## Au4Sc (I4/m), after r2SCAN structural relaxation
HSE06 + Boltzmann transport with a constant relaxation time results
remark: the same calculation in r2SCAN missed its lab check on Hall coefficients for a constant mean free path; a component's sign depends on the scattering that is assumed
ordinary low-field Hall coefficient RH for B ∥ a at 295 K (negative for electrons): 1.84 ×10⁻¹⁰ m³/C
low-field ordinary RH (295 K, H ∥ c): -1.56 ×10⁻¹⁰ m³/C
ordinary Hall coefficient R0 in the weak-field limit at 295 K, averaged over directions (negative for electron-like carriers): 0.706 ×10⁻¹⁰ m³/C

## Ir3ScSi7 (R-3c), after r2SCAN structural relaxation
PBEsol + Boltzmann transport with a constant relaxation time results
remark: the same calculation in r2SCAN missed its lab check on Hall coefficients for a constant mean free path; its Fermi surface is small, so slight doping could change this greatly; the mean Hall coefficient's sign depends on the scattering that is assumed
ordinary low-field Hall coefficient RH for B ∥ a at 295 K (negative for electrons): 35.4 ×10⁻¹⁰ m³/C
low-field ordinary RH (295 K, H ∥ c): -3.44 ×10⁻¹⁰ m³/C
ordinary Hall coefficient R0 in the weak-field limit at 295 K, averaged over directions (negative for electron-like carriers): 22.5 ×10⁻¹⁰ m³/C

## Be12Co (I4/mmm), after r2SCAN structural relaxation
LAK + Boltzmann transport with a constant mean free path results
remark: the same calculation in r2SCAN missed its lab check
ordinary low-field Hall coefficient RH for B ∥ a at 295 K (negative for electrons): 5.01 ×10⁻¹⁰ m³/C
low-field ordinary RH (295 K, H ∥ c): -4.68 ×10⁻¹⁰ m³/C
ordinary Hall coefficient R0 in the weak-field limit at 295 K, averaged over directions (negative for electron-like carriers): 1.78 ×10⁻¹⁰ m³/C

## Ga5Rh3 (P-1), structure optimized with r2SCAN, axes chosen so that c > b > a
r2SCAN + Boltzmann transport with a constant relaxation time results
remark: this method missed its lab check on Hall coefficients for a constant mean free path; a component's sign depends on the scattering that is assumed
ordinary Hall coefficient R0 in the weak-field limit at 295 K, averaged over directions (negative for electron-like carriers): 24.6 ×10⁻¹⁰ m³/C

## Zn11Y3 (Immm), structure optimized with r2SCAN, axes chosen so that c > b > a
HSE06 + Boltzmann transport with a constant mean free path results
remark: the same calculation in r2SCAN missed its lab check; a component's sign depends on the scattering that is assumed
ordinary low-field Hall coefficient RH for B ∥ a at 295 K (negative for electrons): 5.94 ×10⁻¹⁰ m³/C
ordinary low-field Hall coefficient RH for B ∥ b at 295 K (negative for electrons): -0.342 ×10⁻¹⁰ m³/C
low-field ordinary RH (295 K, H ∥ c): 0.890 ×10⁻¹⁰ m³/C
ordinary Hall coefficient R0 in the weak-field limit at 295 K, averaged over directions (negative for electron-like carriers): 2.16 ×10⁻¹⁰ m³/C

## GaK (Pnma), r2SCAN-relaxed structure, b < c < a
LAK + Boltzmann transport with a constant mean free path results
remark: the same calculation in r2SCAN missed its lab check; the mean Hall coefficient's sign depends on the scattering that is assumed; may not be converged; so anisotropic that a polycrystal's value can lie far from the mean; numerically unsure, as it hardly conducts in one direction
ordinary low-field Hall coefficient RH for B ∥ a at 295 K (negative for electrons): 4.52 ×10⁻¹⁰ m³/C
ordinary low-field Hall coefficient RH for B ∥ b at 295 K (negative for electrons): -64.2 ×10⁻¹⁰ m³/C
low-field ordinary RH (295 K, H ∥ c): 30.0 ×10⁻¹⁰ m³/C
ordinary Hall coefficient R0 in the weak-field limit at 295 K, averaged over directions (negative for electron-like carriers): -9.91 ×10⁻¹⁰ m³/C

## Sc3SnC (Pm-3m), r2SCAN structure
HSE06 + Boltzmann transport with a constant mean free path results
remark: the same calculation in r2SCAN missed its lab check
low-field ordinary Hall constant at 295 K (positive if hole-like): -3.78 ×10⁻¹⁰ m³/C

## Nb7B6C3 (Cmmm), r²SCAN geometry, a < c < b setting
r2SCAN + Boltzmann transport with a constant relaxation time results
remark: this method missed its lab check on Hall coefficients for a constant mean free path; so anisotropic that a polycrystal's value can lie far from the mean
ordinary low-field Hall coefficient RH for B ∥ a at 295 K (negative for electrons): -9.56 ×10⁻¹⁰ m³/C
ordinary low-field Hall coefficient RH for B ∥ b at 295 K (negative for electrons): -9.07 ×10⁻¹⁰ m³/C
low-field ordinary RH (295 K, H ∥ c): -5.57 ×10⁻¹⁰ m³/C
ordinary Hall coefficient R0 in the weak-field limit at 295 K, averaged over directions (negative for electron-like carriers): -8.07 ×10⁻¹⁰ m³/C

## B2 AuLu (Pm-3m), after r2SCAN structural relaxation
HSE06 + Boltzmann transport with a constant relaxation time results
remark: the same calculation in r2SCAN missed its lab check on Hall coefficients for a constant mean free path
low-field ordinary Hall constant at 295 K (positive if hole-like): 0.736 ×10⁻¹⁰ m³/C

## YGe3 (Cmcm), r²SCAN meta-GGA geometry, axes labelled b, a, c from longest to shortest
r2SCAN+SOC + Boltzmann transport with a constant mean free path results
remark: the same calculation in r2SCAN missed its lab check; so anisotropic that a polycrystal's value can lie far from the mean
ordinary low-field Hall coefficient RH for B ∥ a at 295 K (negative for electrons): -2.63 ×10⁻¹⁰ m³/C
ordinary low-field Hall coefficient RH for B ∥ b at 295 K (negative for electrons): 3.20 ×10⁻¹⁰ m³/C
low-field ordinary RH (295 K, H ∥ c): 0.483 ×10⁻¹⁰ m³/C
ordinary Hall coefficient R0 in the weak-field limit at 295 K, averaged over directions (negative for electron-like carriers): 0.353 ×10⁻¹⁰ m³/C

## A15 V3Sb (Pm-3n), after r2SCAN structural relaxation
r2SCAN+SOC + Boltzmann transport with a constant relaxation time results
remark: the same calculation in r2SCAN missed its lab check on Hall coefficients for a constant mean free path
low-field ordinary Hall constant at 295 K (positive if hole-like): 5.30 ×10⁻¹⁰ m³/C

## AlB2-type vanadium diboride (P6/mmm)
PBEsol + Boltzmann transport with electron-phonon scattering results
remark: the same calculation in r2SCAN missed its lab check on Hall coefficients for a constant mean free path
ordinary low-field Hall coefficient RH for B ∥ a at 295 K (negative for electrons): -0.273 ×10⁻¹⁰ m³/C
low-field ordinary RH (295 K, H ∥ c): -0.524 ×10⁻¹⁰ m³/C
ordinary Hall coefficient R0 in the weak-field limit at 295 K, averaged over directions (negative for electron-like carriers): -0.356 ×10⁻¹⁰ m³/C
295 K Hall mobility calculated from directional means (phonon scattering only): 4.9 cm²/(V s)

## AgCa (Cmcm), r²SCAN geometry, a < c < b setting
HSE06 + Boltzmann transport with a constant mean free path results
remark: the same calculation in r2SCAN missed its lab check; a component's sign depends on the scattering that is assumed
ordinary low-field Hall coefficient RH for B ∥ a at 295 K (negative for electrons): 1.04 ×10⁻¹⁰ m³/C
ordinary low-field Hall coefficient RH for B ∥ b at 295 K (negative for electrons): -1.46 ×10⁻¹⁰ m³/C
low-field ordinary RH (295 K, H ∥ c): -1.93 ×10⁻¹⁰ m³/C
ordinary Hall coefficient R0 in the weak-field limit at 295 K, averaged over directions (negative for electron-like carriers): -0.785 ×10⁻¹⁰ m³/C

## CdMo6S8 (R-3), r2SCAN structure
LAK + Boltzmann transport with a constant mean free path results
remark: the same calculation in r2SCAN missed its lab check
ordinary low-field Hall coefficient RH for B ∥ a at 295 K (negative for electrons): 1.81 ×10⁻¹⁰ m³/C
low-field ordinary RH (295 K, H ∥ c): -4.46 ×10⁻¹⁰ m³/C
ordinary Hall coefficient R0 in the weak-field limit at 295 K, averaged over directions (negative for electron-like carriers): -0.281 ×10⁻¹⁰ m³/C

## MgRuSn4 (I4/mcm), r2SCAN structure
r2SCAN+SOC + Boltzmann transport with a constant mean free path results
remark: the same calculation in r2SCAN missed its lab check; the mean Hall coefficient's sign depends on the scattering that is assumed; so anisotropic that a polycrystal's value can lie far from the mean
ordinary low-field Hall coefficient RH for B ∥ a at 295 K (negative for electrons): -18.8 ×10⁻¹⁰ m³/C
low-field ordinary RH (295 K, H ∥ c): -24.4 ×10⁻¹⁰ m³/C
ordinary Hall coefficient R0 in the weak-field limit at 295 K, averaged over directions (negative for electron-like carriers): -20.7 ×10⁻¹⁰ m³/C

## C15 Rh2La (Fd-3m), after r2SCAN structural relaxation
r2SCAN + Boltzmann transport with a constant mean free path results
remark: this method missed its lab check
low-field ordinary Hall constant at 295 K (positive if hole-like): 2.38 ×10⁻¹⁰ m³/C

## LuAg4 (I4/m), r2SCAN structure
PBEsol + Boltzmann transport with a constant mean free path results
remark: the same calculation in r2SCAN missed its lab check; a component's sign depends on the scattering that is assumed
ordinary low-field Hall coefficient RH for B ∥ a at 295 K (negative for electrons): 2.99 ×10⁻¹⁰ m³/C
low-field ordinary RH (295 K, H ∥ c): 0.183 ×10⁻¹⁰ m³/C
ordinary Hall coefficient R0 in the weak-field limit at 295 K, averaged over directions (negative for electron-like carriers): 2.05 ×10⁻¹⁰ m³/C

## L12 AlZr3, after r2SCAN structural relaxation
PBEsol + Boltzmann transport with a constant relaxation time results
remark: the same calculation in r2SCAN missed its lab check on Hall coefficients for a constant mean free path; the mean Hall coefficient's sign depends on the scattering that is assumed
low-field ordinary Hall constant at 295 K (positive if hole-like): 1.08 ×10⁻¹⁰ m³/C

## Mg4BaGe3 (P4/mmm), after r2SCAN structural relaxation
HSE06 + Boltzmann transport with a constant relaxation time results
remark: the same calculation in r2SCAN missed its lab check on Hall coefficients for a constant mean free path; its Fermi surface is small, so slight doping could change this greatly; the mean Hall coefficient's sign depends on the scattering that is assumed
ordinary low-field Hall coefficient RH for B ∥ a at 295 K (negative for electrons): -81.8 ×10⁻¹⁰ m³/C
low-field ordinary RH (295 K, H ∥ c): -138 ×10⁻¹⁰ m³/C
ordinary Hall coefficient R0 in the weak-field limit at 295 K, averaged over directions (negative for electron-like carriers): -101 ×10⁻¹⁰ m³/C

## Sc2BC2 (I4/mmm)
r2SCAN + Boltzmann transport with electron-phonon scattering results
remark: this method missed its lab check on Hall coefficients for a constant mean free path
ordinary low-field Hall coefficient RH for B ∥ a at 295 K (negative for electrons): -0.220 ×10⁻¹⁰ m³/C
low-field ordinary RH (295 K, H ∥ c): -0.622 ×10⁻¹⁰ m³/C
ordinary Hall coefficient R0 in the weak-field limit at 295 K, averaged over directions (negative for electron-like carriers): -0.354 ×10⁻¹⁰ m³/C
295 K Hall mobility calculated from directional means (phonon scattering only): 1.8 cm²/(V s)

## β-Pt3Nb, structure optimized with r2SCAN, axes chosen so that c > b > a
r2SCAN+SOC + Boltzmann transport with a constant relaxation time results
remark: the same calculation in r2SCAN missed its lab check on Hall coefficients for a constant mean free path; the mean Hall coefficient's sign depends on the scattering that is assumed; so anisotropic that a polycrystal's value can lie far from the mean
ordinary Hall coefficient R0 in the weak-field limit at 295 K, averaged over directions (negative for electron-like carriers): -0.392 ×10⁻¹⁰ m³/C

## Ti2ReB2 (P4/mbm), r2SCAN structure
r2SCAN + Boltzmann transport with a constant mean free path results
remark: this method missed its lab check; a component's sign depends on the scattering that is assumed; the bands' parts of the mean Hall coefficient nearly cancel, so unequal scattering could change even its sign; so anisotropic that a polycrystal's value can lie far from the mean
ordinary low-field Hall coefficient RH for B ∥ a at 295 K (negative for electrons): -0.179 ×10⁻¹⁰ m³/C
low-field ordinary RH (295 K, H ∥ c): 3.93 ×10⁻¹⁰ m³/C
ordinary Hall coefficient R0 in the weak-field limit at 295 K, averaged over directions (negative for electron-like carriers): 1.19 ×10⁻¹⁰ m³/C

## Al2BaSi2 (Pnma), r2SCAN-relaxed structure, b < a < c
LAK + Boltzmann transport with a constant mean free path results
remark: the same calculation in r2SCAN missed its lab check; its Fermi surface is small, so slight doping could change this greatly; the mean Hall coefficient's sign depends on the scattering that is assumed; so anisotropic that a polycrystal's value can lie far from the mean
ordinary low-field Hall coefficient RH for B ∥ a at 295 K (negative for electrons): 303 ×10⁻¹⁰ m³/C
ordinary low-field Hall coefficient RH for B ∥ b at 295 K (negative for electrons): 23.5 ×10⁻¹⁰ m³/C
low-field ordinary RH (295 K, H ∥ c): -198 ×10⁻¹⁰ m³/C
ordinary Hall coefficient R0 in the weak-field limit at 295 K, averaged over directions (negative for electron-like carriers): 42.8 ×10⁻¹⁰ m³/C

## CaRh3B2 (P6/mmm), r2SCAN structure
r2SCAN+SOC + Boltzmann transport with a constant relaxation time results
remark: the same calculation in r2SCAN missed its lab check on Hall coefficients for a constant mean free path; a component's sign depends on the scattering that is assumed
ordinary low-field Hall coefficient RH for B ∥ a at 295 K (negative for electrons): 3.62 ×10⁻¹⁰ m³/C
low-field ordinary RH (295 K, H ∥ c): 3.36 ×10⁻¹⁰ m³/C
ordinary Hall coefficient R0 in the weak-field limit at 295 K, averaged over directions (negative for electron-like carriers): 3.53 ×10⁻¹⁰ m³/C

## Al2Mg (I41/amd), after r2SCAN structural relaxation
HSE06 + Boltzmann transport with a constant relaxation time results
remark: the same calculation in r2SCAN missed its lab check on Hall coefficients for a constant mean free path
ordinary low-field Hall coefficient RH for B ∥ a at 295 K (negative for electrons): -0.016 ×10⁻¹⁰ m³/C
low-field ordinary RH (295 K, H ∥ c): -0.105 ×10⁻¹⁰ m³/C
ordinary Hall coefficient R0 in the weak-field limit at 295 K, averaged over directions (negative for electron-like carriers): -0.046 ×10⁻¹⁰ m³/C

## Lu4Ni13C4 (Cmmm), r2SCAN structure, axes c < a < b
r2SCAN + Boltzmann transport with a constant mean free path results
remark: this method missed its lab check; a component's sign depends on the scattering that is assumed; the bands' parts of the mean Hall coefficient nearly cancel, so unequal scattering could change even its sign
ordinary low-field Hall coefficient RH for B ∥ a at 295 K (negative for electrons): -2.37 ×10⁻¹⁰ m³/C
ordinary low-field Hall coefficient RH for B ∥ b at 295 K (negative for electrons): 4.58 ×10⁻¹⁰ m³/C
low-field ordinary RH (295 K, H ∥ c): -0.045 ×10⁻¹⁰ m³/C
ordinary Hall coefficient R0 in the weak-field limit at 295 K, averaged over directions (negative for electron-like carriers): 0.724 ×10⁻¹⁰ m³/C

## Cu2SrSi2 (I4/mmm), after r2SCAN structural relaxation
LAK + Boltzmann transport with a constant relaxation time results
remark: the same calculation in r2SCAN missed its lab check on Hall coefficients for a constant mean free path
ordinary low-field Hall coefficient RH for B ∥ a at 295 K (negative for electrons): 0.670 ×10⁻¹⁰ m³/C
low-field ordinary RH (295 K, H ∥ c): -0.113 ×10⁻¹⁰ m³/C
ordinary Hall coefficient R0 in the weak-field limit at 295 K, averaged over directions (negative for electron-like carriers): 0.409 ×10⁻¹⁰ m³/C

## HfIr3 (Pm-3m)
RPBE + Boltzmann transport with electron-phonon scattering results
remark: the same calculation in r2SCAN missed its lab check on Hall coefficients for a constant mean free path
low-field ordinary Hall constant at 295 K (positive if hole-like): 3.92 ×10⁻¹⁰ m³/C
phonon-limited μH(295 K): 31 cm²/(V s)

## Nb3S4 (P63/m), r2SCAN structure
HSE06 + Boltzmann transport with a constant relaxation time results
remark: the same calculation in r2SCAN missed its lab check on Hall coefficients for a constant mean free path; the mean Hall coefficient's sign depends on the scattering that is assumed; so anisotropic that a polycrystal's value can lie far from the mean
ordinary low-field Hall coefficient RH for B ∥ a at 295 K (negative for electrons): -12.3 ×10⁻¹⁰ m³/C
low-field ordinary RH (295 K, H ∥ c): -7.24 ×10⁻¹⁰ m³/C
ordinary Hall coefficient R0 in the weak-field limit at 295 K, averaged over directions (negative for electron-like carriers): -10.6 ×10⁻¹⁰ m³/C

## Pb (lead) (Fm-3m), after r2SCAN structural relaxation
HSE06 + Boltzmann transport with a constant relaxation time results
remark: the same calculation in r2SCAN missed its lab check on Hall coefficients for a constant mean free path; the mean Hall coefficient's sign depends on the scattering that is assumed
low-field ordinary Hall constant at 295 K (positive if hole-like): -0.173 ×10⁻¹⁰ m³/C

## Mg2Ni3Si (R-3m), r2SCAN structure
PBEsol + Boltzmann transport with a constant mean free path results
remark: the same calculation in r2SCAN missed its lab check; a component's sign depends on the scattering that is assumed; so anisotropic that a polycrystal's value can lie far from the mean
ordinary low-field Hall coefficient RH for B ∥ a at 295 K (negative for electrons): 2.42 ×10⁻¹⁰ m³/C
low-field ordinary RH (295 K, H ∥ c): 3.67 ×10⁻¹⁰ m³/C
ordinary Hall coefficient R0 in the weak-field limit at 295 K, averaged over directions (negative for electron-like carriers): 2.84 ×10⁻¹⁰ m³/C

## Al3CuLa (I4mm), after r2SCAN structural relaxation
LAK + Boltzmann transport with a constant mean free path results
remark: the same calculation in r2SCAN missed its lab check
ordinary low-field Hall coefficient RH for B ∥ a at 295 K (negative for electrons): 4.22 ×10⁻¹⁰ m³/C
low-field ordinary RH (295 K, H ∥ c): 4.22 ×10⁻¹⁰ m³/C
ordinary Hall coefficient R0 in the weak-field limit at 295 K, averaged over directions (negative for electron-like carriers): 4.22 ×10⁻¹⁰ m³/C